Simulation summary

| compound | space group | functional | mixing enthalpy with respect to Cmc21 SiSe and Cmc21 SiS [meV per atom] |
|---|---|---|---|
| Si₄Se₃S | No. 1 | r2SCAN+rVV10 | 3.058 |